DFT results

We ran HSE06 hybrid DFT on a sheet of PbGeI4 [C2/m] (2 layers) and found that its valence band maximum below the vacuum level is 6.6 eV. When the (001) surface plane of barium titanate (BaTiO3) [C2/c, no. 15] (11.9 Å thick) is calculated with HISS+SOC, the valence band maximum below the vacuum level is 7.1 eV.